Relaxed structures from a DFT study of Sr on Sb's site in BiSbTe3 (P2/m)

They can include metastable forms and reference structures, such as a clean host or a free molecule. Learned potentials proposed many of the starting structures, and made any amorphous part.

A periodic cell (Bi10Sb9SrTe30, charge -1), relaxed in r2SCAN+rVV10:
50
Lattice="-7.5259 8.6777 0.0044 5.0161 4.3389 10.3884 2.5098 8.6777 -10.3928" pbc="T T T"
Te 2.521 8.683 -10.362
Sb 1.279 10.87 -8.385
Bi -2.531 13.015 -8.396
Te 0.095 8.674 -6.673
Te 0.075 12.981 -6.697
Te 3.722 10.859 -6.607
Te -3.739 15.151 -6.633
Te -1.21 6.522 -3.779
Te 2.507 8.486 -3.793
Te -1.406 10.821 -3.838
Te -1.156 15.157 -3.765
Te -5.124 12.98 -3.684
Te 2.516 13.226 -3.749
Bi -2.513 8.68 -2.062
Bi -2.509 12.964 -2.072
Bi 5.014 13.031 -2.063
Bi -2.509 17.291 -2.08
Sb 1.283 6.498 -2.05
Sb -6.299 10.822 -1.966
Sr 1.255 10.837 -1.978
Sb 1.295 15.189 -2.01
Te -0.009 4.321 0.021
Te -3.773 6.495 0.025
Te 3.727 6.501 -0.02
Te -0.046 8.632 0.036
Te -3.745 10.845 0.001
Te 3.857 10.863 0.023
Te -0.008 13.055 0.028
Te 3.788 15.179 -0.011
Te -0.014 17.36 0.032
Bi 2.51 4.356 2.027
Sb -1.255 6.497 2.01
Bi -5.027 8.686 2.036
Bi 2.519 8.694 2.005
Sb -1.222 10.851 1.971
Sb 6.324 10.86 2.022
Bi 2.508 13.028 2.026
Sb -1.248 15.218 1.99
Te 1.259 6.553 3.729
Te -2.403 8.671 3.689
Te 5.097 8.688 3.698
Te 1.215 10.851 3.747
Te -2.419 13 3.685
Te 1.137 15.179 3.718
Te 3.845 6.528 6.626
Te -3.737 10.832 6.623
Te -0.084 8.742 6.72
Te -0.142 12.996 6.724
Bi 2.545 8.683 8.36
Sb -1.303 10.838 8.434

A periodic cell (Bi10Sb9SrTe30, charge +1), relaxed in r2SCAN+rVV10:
50
Lattice="-7.5259 8.6777 0.0044 5.0161 4.3389 10.3884 2.5098 8.6777 -10.3928" pbc="T T T"
Bi -2.475 13.012 -8.353
Sb 1.24 10.816 -8.334
Te 0.106 8.711 -6.632
Te 0.068 12.883 -6.601
Te -3.73 15.244 -6.589
Te 2.679 9.464 -3.956
Te 2.647 12.319 -3.92
Te -1.22 6.502 -3.768
Te -1.377 10.839 -3.766
Te -5.172 13.01 -3.694
Te -1.22 15.224 -3.749
Bi -2.504 8.661 -2.069
Bi 5.079 12.903 -2.098
Bi -2.581 13.02 -2.102
Bi -2.491 17.457 -2.105
Sb -6.294 10.753 -2.039
Sb 1.138 6.342 -1.901
Sb 1.135 15.342 -1.839
Sr 1.033 10.839 -1.572
Te 0.034 4.364 -0.122
Te 3.749 6.629 -0.086
Te -3.744 10.853 -0.052
Te 0.048 17.334 -0.076
Te -3.693 6.386 -0.003
Te 3.76 15.163 -0.033
Te 0.015 21.641 -0.032
Te 3.856 10.864 0.121
Te -0.119 8.504 0.167
Te -0.112 13.186 0.157
Bi 2.566 4.432 1.861
Bi -4.973 8.615 1.87
Bi 2.393 13.046 2.03
Sb -1.256 6.465 2.114
Bi 2.495 8.686 2.08
Sb -1.28 10.837 2.052
Sb -1.303 15.269 2.095
Sb 6.292 10.92 2.174
Te 1.363 2.176 3.451
Te -2.435 8.641 3.706
Te -2.468 13.027 3.68
Te 1.239 6.443 3.783
Te 5.049 8.756 3.802
Te 1.195 10.863 3.788
Te 1.122 15.216 3.759
Te 3.785 6.446 6.571
Te -3.535 10.863 6.623
Te -0.116 8.659 6.676
Te -0.075 13.004 6.656
Bi 2.458 8.599 8.273
Sb -1.163 10.876 8.4

A periodic cell (Bi20Sb19SrTe60, charge -1), relaxed in r2SCAN+rVV10:
100
Lattice="10.0357 4.3389 -10.3972 -2.5098 13.0166 10.3928 12.5419 4.3389 10.384" pbc="T T T"
Te 10.033 4.347 -10.384
Te 7.602 4.355 -6.697
Te 11.232 6.516 -6.628
Te 6.137 6.507 -3.885
Te 10.084 4.134 -3.79
Te 13.869 6.49 -3.788
Te 10.072 8.873 -3.803
Bi 5.026 4.373 -2.092
Bi 12.552 8.703 -2.091
Sb 8.818 10.858 -2.069
Sr 8.783 6.505 -1.992
Sb 16.293 6.501 -2.004
Te 11.285 10.831 -0.061
Te 3.765 2.164 0.007
Te 7.5 4.28 0.036
Te 3.775 6.509 -0.018
Te 11.369 6.497 0.026
Te 7.497 8.726 0.027
Te 15.074 8.669 -0.016
Te 18.833 10.846 -0.001
Te 7.521 13.039 -0.006
Te 15.057 13.005 -0.012
Bi 2.51 4.341 2.024
Bi 10.031 4.338 2.005
Sb 6.302 6.509 1.97
Sb 13.856 6.511 2.009
Bi 2.523 8.692 1.994
Bi 10.033 8.668 1.991
Bi 17.551 8.668 2.019
Sb 13.815 10.843 1.958
Sb 21.337 10.837 2.004
Sb 6.282 10.871 2.011
Bi 10.039 13.002 1.986
Bi 17.554 13.007 2.027
Sb 6.304 15.171 1.981
Sb 13.819 15.192 1.978
Bi 10.032 17.357 2.02
Te 5.091 4.346 3.686
Te 8.723 6.51 3.732
Te 1.224 6.561 3.713
Te 5.095 8.683 3.678
Te 12.611 8.678 3.667
Te 8.734 10.838 3.729
Te 16.185 10.847 3.714
Te 5.089 13.04 3.699
Te 12.611 12.998 3.659
Te 20.141 13.026 3.694
Te 8.748 15.135 3.703
Te 16.24 15.186 3.745
Te 12.604 17.327 3.699
Te 16.272 6.513 3.769
Te 3.873 6.52 6.628
Te 11.365 6.499 6.627
Te 11.362 10.828 6.627
Te 3.843 10.856 6.632
Te 11.393 15.149 6.629
Te 3.85 15.193 6.614
Te 18.886 15.183 6.584
Te 7.467 4.329 6.69
Te -0.057 8.73 6.696
Te 7.468 8.67 6.694
Te 14.961 8.651 6.694
Te 7.468 12.961 6.695
Te 14.963 13.025 6.689
Te 14.993 17.351 6.684
Bi 17.572 12.995 8.282
Sb 6.31 15.176 8.327
Bi 10.051 17.32 8.309
Bi 17.589 17.342 8.342
Bi 10.051 4.333 8.353
Sb 6.275 6.501 8.396
Sb 13.789 6.5 8.398
Bi 2.536 8.688 8.358
Bi 10.054 8.67 8.357
Sb 6.267 10.837 8.399
Sb 13.786 10.841 8.39
Sb -1.263 10.86 8.402
Bi 2.54 13.037 8.361
Bi 10.062 13.003 8.355
Sb 13.806 15.191 8.393
Te 12.55 8.68 10.385
Te 8.785 10.838 10.39
Te 1.265 10.852 10.377
Te 5.015 12.996 10.407
Te 12.55 13.018 10.376
Te 8.793 15.176 10.383
Te 16.325 15.212 10.373
Te 12.563 17.359 10.391
Te 16.312 19.53 10.373
Sb 11.316 10.853 12.38
Bi 7.516 13.014 12.415
Sb 3.766 15.161 12.408
Sb 11.315 15.199 12.372
Bi 15.053 17.353 12.398
Te 10.113 13.03 14.069
Te 6.214 15.188 14.143
Te 13.745 15.193 14.127
Te 10.11 17.359 14.073
Te 8.857 15.188 17.015
Te 12.488 17.361 17.086

A periodic cell (Bi10Sb9SrTe30, charge -1), relaxed in HSE06:
50
Lattice="-7.5259 8.6777 0.0044 5.0161 4.3389 10.3884 2.5098 8.6777 -10.3928" pbc="T T T"
Te -5.004 17.359 -10.352
Sb 1.278 10.879 -8.387
Bi -2.531 13.025 -8.407
Te 0.095 8.67 -6.698
Te 0.077 12.983 -6.723
Te -3.748 15.159 -6.659
Te 3.718 10.86 -6.65
Te 2.526 8.445 -3.787
Te -1.445 10.82 -3.827
Te -1.198 6.522 -3.747
Te -5.13 12.978 -3.657
Te 2.538 13.26 -3.738
Te -1.145 15.15 -3.729
Sb 1.294 6.488 -2.051
Bi -2.516 8.68 -2.06
Bi -2.515 12.954 -2.061
Bi -2.507 17.279 -2.074
Sb -6.299 10.819 -1.958
Sr 1.262 10.834 -1.987
Bi 5.016 13.036 -2.05
Sb 1.305 15.191 -2.013
Te -0.016 4.317 0.027
Te -3.774 6.493 0.03
Te 3.723 6.507 -0.017
Te -0.056 8.622 0.04
Te -3.747 10.844 0.005
Te 3.869 10.865 0.028
Te -0.015 13.061 0.03
Te 3.79 15.179 -0.008
Te -0.01 17.363 0.045
Bi 2.515 4.363 2.015
Sb -1.26 6.502 2.012
Bi -5.03 8.684 2.025
Bi 2.514 8.691 1.993
Sb -1.223 10.856 1.965
Sb 6.327 10.861 2.025
Bi 2.51 13.029 2.015
Sb -1.247 15.228 1.997
Te 1.243 6.548 3.695
Te -2.401 8.668 3.657
Te 5.092 8.692 3.675
Te 1.206 10.852 3.708
Te -2.416 13.002 3.656
Te 1.137 15.18 3.69
Te 3.854 6.535 6.665
Te -3.73 10.828 6.665
Te -0.085 8.742 6.751
Te -0.152 12.996 6.754
Bi 2.548 8.685 8.374
Sb -1.299 10.835 8.437

A periodic cell (Bi10Sb9SrTe30, net moment 1 μB), relaxed in HSE06:
50
Lattice="-7.5259 8.6777 0.0044 5.0161 4.3389 10.3884 2.5098 8.6777 -10.3928" pbc="T T T"
Te 2.522 8.683 -10.353
Sb 1.277 10.877 -8.369
Bi -2.536 13.026 -8.39
Te 0.098 8.668 -6.678
Te 0.075 12.975 -6.704
Te 3.717 10.853 -6.631
Te -3.744 15.157 -6.636
Te -1.194 6.523 -3.766
Te 2.533 8.428 -3.796
Te -1.455 10.82 -3.842
Te -5.125 12.973 -3.67
Te 2.553 13.277 -3.743
Te -1.148 15.164 -3.748
Sb 1.284 6.472 -2.064
Bi -2.505 8.682 -2.074
Bi -2.502 12.956 -2.081
Bi 5.018 13.033 -2.055
Bi -2.501 17.287 -2.091
Sb -6.294 10.813 -1.971
Sr 1.262 10.834 -1.983
Sb 1.301 15.194 -2.022
Te -0.017 4.306 0.03
Te -3.777 6.492 0.028
Te 3.719 6.505 -0.026
Te -0.062 8.614 0.038
Te -3.738 10.842 0.002
Te 3.874 10.877 0.036
Te -0.011 13.076 0.028
Te 3.787 15.185 -0.007
Te -0.012 17.365 0.045
Bi 2.505 4.363 2.025
Sb -1.263 6.503 2.021
Bi -5.038 8.682 2.036
Bi 2.508 8.692 1.994
Sb -1.225 10.858 1.976
Sb 6.329 10.861 2.047
Bi 2.507 13.022 2.027
Sb -1.252 15.225 1.998
Te 1.247 6.547 3.703
Te -2.401 8.676 3.664
Te 5.086 8.683 3.685
Te 1.21 10.845 3.722
Te -2.419 13.002 3.663
Te 1.123 15.174 3.696
Te -3.733 10.84 6.645
Te 3.854 6.538 6.66
Te -0.08 8.75 6.739
Te -0.143 12.994 6.738
Bi 2.547 8.686 8.366
Sb -1.297 10.836 8.421

A periodic cell (Bi10Sb9SrTe30, charge +1), relaxed in HSE06:
50
Lattice="-7.5259 8.6777 0.0044 5.0161 4.3389 10.3884 2.5098 8.6777 -10.3928" pbc="T T T"
Bi -2.458 13.008 -8.362
Sb 1.234 10.819 -8.326
Te 0.12 8.717 -6.669
Te 0.071 12.868 -6.616
Te -3.722 15.237 -6.636
Te 2.72 9.478 -3.963
Te 2.685 12.279 -3.911
Te -1.399 10.84 -3.759
Te -1.225 6.483 -3.741
Te -5.182 12.993 -3.677
Te -1.226 15.236 -3.705
Bi -2.508 8.659 -2.072
Bi 5.087 12.893 -2.09
Bi -2.598 13.011 -2.1
Bi -2.487 17.465 -2.092
Sb -6.296 10.741 -2.034
Sb 1.127 6.307 -1.899
Sb 1.13 15.373 -1.828
Sr 1.046 10.833 -1.578
Te 0.036 4.376 -0.128
Te 3.745 6.631 -0.073
Te 0.058 17.322 -0.071
Te -3.7 6.388 0.007
Te -3.745 10.851 -0.046
Te 3.756 15.167 -0.032
Te 3.865 10.868 0.124
Te -0.132 8.492 0.17
Te -0.116 13.198 0.164
Bi 2.567 4.425 1.859
Bi -4.985 8.623 1.862
Bi 2.379 13.05 2.007
Sb -1.259 6.482 2.118
Bi 2.501 8.692 2.063
Sb -1.281 10.839 2.056
Sb -1.308 15.268 2.109
Sb 6.299 10.924 2.179
Te 1.341 2.172 3.424
Te 1.245 6.458 3.738
Te -2.435 8.648 3.687
Te -2.463 13.023 3.662
Te 1.118 15.206 3.734
Te 5.054 8.776 3.794
Te 1.191 10.871 3.753
Te 3.792 6.447 6.607
Te -0.126 8.677 6.699
Te -3.525 10.862 6.659
Te -0.085 13.001 6.677
Bi 2.44 8.597 8.286
Sb -1.161 10.884 8.407
Te -2.489 12.969 10.356

A periodic cell (Bi10Sb9SrTe30, charge -1), relaxed in DD-RSH-CAM:
50
Lattice="-7.5259 8.6777 0.0044 5.0161 4.3389 10.3884 2.5098 8.6777 -10.3928" pbc="T T T"
Te 2.521 8.682 -10.36
Sb 1.279 10.875 -8.382
Bi -2.53 13.022 -8.393
Te 0.1 8.668 -6.674
Te 0.078 12.981 -6.703
Te 3.722 10.86 -6.618
Te -3.745 15.158 -6.628
Te -1.428 10.819 -3.85
Te -1.203 6.522 -3.777
Te 2.51 8.464 -3.811
Te 2.524 13.247 -3.757
Te -1.152 15.154 -3.759
Te -5.13 12.981 -3.68
Sb 1.289 6.495 -2.056
Bi -2.516 8.679 -2.071
Bi -2.512 12.957 -2.073
Bi 5.013 13.033 -2.065
Bi -2.512 17.286 -2.086
Sb -6.3 10.823 -1.964
Sr 1.26 10.835 -1.988
Sb 1.3 15.188 -2.016
Te -0.013 4.321 0.024
Te -3.773 6.496 0.027
Te 3.725 6.504 -0.02
Te -0.055 8.621 0.041
Te -3.747 10.844 0.003
Te 3.871 10.865 0.03
Te -0.012 13.062 0.033
Te 3.788 15.179 -0.01
Te -0.011 17.36 0.039
Bi 2.515 4.361 2.029
Sb -1.257 6.498 2.017
Bi -5.027 8.684 2.038
Bi 2.517 8.691 2.006
Sb -1.221 10.853 1.969
Sb 6.33 10.857 2.03
Bi 2.511 13.029 2.028
Sb -1.247 15.224 2
Te 1.25 6.547 3.726
Te -2.398 8.666 3.68
Te 5.095 8.691 3.699
Te 1.212 10.849 3.737
Te -2.412 12.998 3.678
Te 1.138 15.18 3.716
Te 3.848 6.535 6.634
Te -3.735 10.829 6.634
Te -0.087 8.742 6.728
Te -0.151 13 6.732
Bi 2.545 8.684 8.36
Sb -1.3 10.837 8.432

A periodic cell (Bi10Sb9SrTe30, net moment 1 μB), relaxed in DD-RSH-CAM:
50
Lattice="-7.5259 8.6777 0.0044 5.0161 4.3389 10.3884 2.5098 8.6777 -10.3928" pbc="T T T"
Te 2.521 8.684 -10.355
Sb 1.278 10.873 -8.365
Bi -2.534 13.023 -8.381
Te 0.1 8.666 -6.652
Te 0.075 12.976 -6.684
Te 3.721 10.854 -6.599
Te -3.74 15.154 -6.61
Te -1.433 10.82 -3.865
Te -1.199 6.522 -3.796
Te 2.513 8.455 -3.814
Te 2.537 13.259 -3.76
Te -1.152 15.166 -3.779
Te -5.126 12.974 -3.696
Sb 1.282 6.479 -2.067
Bi -2.507 8.681 -2.083
Bi -2.501 12.959 -2.09
Bi 5.016 13.032 -2.066
Bi -2.505 17.29 -2.099
Sb -6.296 10.816 -1.975
Sr 1.26 10.836 -1.985
Sb 1.298 15.194 -2.023
Te -0.016 4.309 0.027
Te -3.775 6.494 0.026
Te 3.721 6.504 -0.028
Te -0.058 8.616 0.038
Te -3.738 10.843 0.001
Te 3.873 10.875 0.038
Te -0.007 13.073 0.028
Te 3.785 15.185 -0.009
Te -0.01 17.362 0.041
Bi 2.506 4.363 2.034
Sb -1.259 6.501 2.024
Bi -5.034 8.682 2.046
Bi 2.51 8.692 2.004
Sb -1.223 10.855 1.98
Sb 6.33 10.857 2.05
Bi 2.508 13.023 2.036
Sb -1.252 15.22 1.999
Te 1.255 6.549 3.733
Te -2.4 8.673 3.689
Te 5.088 8.68 3.709
Te -2.418 12.999 3.688
Te 1.123 15.175 3.722
Te 1.216 10.843 3.752
Te 3.848 6.54 6.628
Te -3.74 10.841 6.613
Te -0.08 8.752 6.715
Te -0.144 12.997 6.715
Bi 2.545 8.686 8.356
Sb -1.299 10.837 8.417

A periodic cell (Bi10Sb9SrTe30, charge +1), relaxed in DD-RSH-CAM:
50
Lattice="-7.5259 8.6777 0.0044 5.0161 4.3389 10.3884 2.5098 8.6777 -10.3928" pbc="T T T"
Bi -2.464 13.007 -8.351
Sb 1.238 10.819 -8.325
Te 0.116 8.719 -6.64
Te 0.072 12.872 -6.594
Te -3.721 15.244 -6.605
Te 2.69 9.475 -3.97
Te 2.656 12.293 -3.938
Te -1.219 6.493 -3.771
Te -1.382 10.839 -3.778
Te -5.181 13.004 -3.699
Te -1.221 15.23 -3.736
Bi -2.508 8.658 -2.083
Bi 5.078 12.897 -2.104
Bi -2.589 13.015 -2.11
Bi -2.489 17.46 -2.106
Sb -6.297 10.75 -2.039
Sb 1.135 6.327 -1.904
Sb 1.138 15.354 -1.837
Sr 1.039 10.836 -1.579
Te 0.033 4.369 -0.127
Te 3.748 6.629 -0.079
Te -3.744 10.851 -0.051
Te 0.053 17.329 -0.075
Te -3.698 6.386 0
Te 3.759 15.168 -0.033
Te 3.866 10.865 0.125
Te -0.13 8.492 0.171
Te -0.117 13.196 0.166
Bi 2.567 4.425 1.865
Bi -4.977 8.623 1.871
Bi 2.392 13.047 2.025
Sb -1.259 6.468 2.124
Bi 2.501 8.692 2.079
Sb -1.277 10.837 2.057
Sb -1.306 15.273 2.108
Sb 6.296 10.922 2.186
Te 1.346 2.177 3.461
Te -2.43 8.642 3.706
Te -2.46 13.023 3.678
Te 1.246 6.451 3.769
Te 5.054 8.766 3.819
Te 1.198 10.867 3.784
Te 1.119 15.208 3.759
Te 3.785 6.445 6.575
Te -3.531 10.864 6.631
Te -0.129 8.668 6.676
Te -0.087 13.005 6.656
Bi 2.448 8.599 8.27
Sb -1.164 10.879 8.402
Te -2.495 12.968 10.356
